Simulation summary

| Compound | System | Method | Remark | Result |
|---|---|---|---|---|
| amorphous indium gallium zinc oxide with an atomic ratio of In:Ga:Zn = 2:3:1 | O atom (neighbours Ga at 1.90 Å (which has 4 O), Ga at 1.93 Å (5 O), Ga at 1.94 Å (5 O), Ga at 2.31 Å (4 O); 2.61 Å from the defect) at interstitial H (charge -1; as H on metal; nearest metals Ga at 1.6 Å, Zn at 1.7 Å, Ga at 2.5 Å, Ga at 3.0 Å and In at 3.0 Å) | HSE06 on r2SCAN geometries | such values missed their lab check; a learned potential made the glass; usually not the lowest form at this charge; includes a lasting rearrangement of the glass | ¹⁷O QCC (C_Q) 4.07 MHz; quadrupolar asymmetry parameter η<sub>Q</sub> 0.51 |
| gas-phase reaction SiBrCl3 → SiBrCl2 + Cl | - | a collision-limit estimate on PBE0-D3(BJ) with Lindemann falloff | not checked against measurements | common logarithm of an upper bound to k in s⁻¹ at 300 °C, N<sub>2</sub> bath gas at 100 Pa -23.1 |